Calculated properties

[GGA-PBEsol] BaLuTe2 (space group R-3m): elastic constant C13 = 40.97 GPa, elastic constant C33 = 73.60 GPa, elastic constant C44 = 43.94 GPa, Drude plasma energy (mean over directions) = 3.989 eV, Drude plasma energy (in the basal plane) = 4.146 eV, Drude plasma energy (along c) = 3.655 eV
[optB88-vdW] Zr2Rh2AsP (space group P-4m2): elastic constant C13 = 124.7 GPa, elastic constant C33 = 207.7 GPa, elastic constant C44 = 66.00 GPa, Poisson's ratio (Hill average) = 0.339, longitudinal speed of sound in a polycrystal = 5.533 km/s, transverse speed of sound in a polycrystal = 2.731 km/s
[DFT-LDA] CaHgBr2 (space group R-3m): elastic constant C13 = 10.97 GPa, elastic constant C33 = 23.14 GPa, elastic constant C44 = 6.57 GPa, Poisson's ratio (Hill average) = 0.292, longitudinal speed of sound in a polycrystal = 2.264 km/s, transverse speed of sound in a polycrystal = 1.227 km/s
[GGA-PBEsol] Ba3CoN2O (space group P4/mmm): elastic constant C13 = 44.80 GPa, elastic constant C33 = 145.7 GPa, elastic constant C44 = 20.83 GPa, largest spin moment on one atom = 0.768 μB, Poisson's ratio (Hill average) = 0.317, longitudinal speed of sound in a polycrystal = 4.288 km/s
[GGA-PBEsol] HfRu2Ga (space group P4/mmm): elastic constant C13 = 163.1 GPa, elastic constant C33 = 337.4 GPa, elastic constant C44 = 99.58 GPa, Drude plasma energy (mean over directions) = 5.121 eV, Drude plasma energy (in the basal plane) = 4.613 eV, Drude plasma energy (along c) = 6.010 eV
[GGA-PBEsol] PbSc2RuO6 (space group R3): elastic constant C13 = 113.5 GPa, elastic constant C33 = 188.5 GPa, elastic constant C44 = 52.94 GPa, Poisson's ratio (Hill average) = 0.348, longitudinal speed of sound in a polycrystal = 5.814 km/s, transverse speed of sound in a polycrystal = 2.804 km/s
[SG4] AgZn2GaTe4 (space group I-42m): elastic constant C13 = 41.18 GPa, elastic constant C33 = 65.38 GPa, elastic constant C44 = 26.99 GPa, Poisson's ratio (Hill average) = 0.323, longitudinal speed of sound in a polycrystal = 3.597 km/s, transverse speed of sound in a polycrystal = 1.841 km/s
[r2SCAN meta-GGA] Hf2CN4 (space group P-3m1): elastic constant C13 = 118.8 GPa, elastic constant C33 = 356.0 GPa, elastic constant C44 = 13.53 GPa, Poisson's ratio (Hill average) = 0.418, longitudinal speed of sound in a polycrystal = 5.234 km/s, transverse speed of sound in a polycrystal = 1.966 km/s